First-principles data

CsCl-type CoSi (space group Pm$\bar{3}$m), no spin
functional: r2SCAN
theoretical band gap: 0.0 eV

LiAlRe$_2$O$_8$ (space group Cmmm)
functional: r2SCAN
magnetic moment per atom: 0.0 μB/atom